First-principles data

Task: estimate the r²SCAN+rVV10 result for a cluster of 4 Pd atoms on a single layer of 1T-PtSe₂ (most stable isomer not lying flat on the surface).
Answer: minimum intra-cluster Pd-Pd bond length 2.60 angstrom, shortest bond length to surface Se 2.40 angstrom, Q_Bader of the cluster 0.18 e, Hirshfeld net spin population N↑ − N↓ of the cluster 0.0 μ_B and binding energy of the cluster to the surface, relative to the free cluster in the same frozen geometry (positive if bound) 5.30 eV

Q: What does r²SCAN+rVV10 give for a 6-atom Pd cluster on α-cristobalite SiO2(101) with 4.9 F per nm² (lowest heaped or upright form)?
A: The minimum intra-cluster Pd-Pd bond length is 2.54 angstrom, the shortest bond length to surface O is 2.37 angstrom, the Q_Bader of the cluster is 0.10 e, the Hirshfeld net spin population N↑ − N↓ of the cluster is 2.1 μ_B and the binding energy of the cluster to the surface, relative to the free cluster in the same frozen geometry (positive if bound) is 1.08 eV.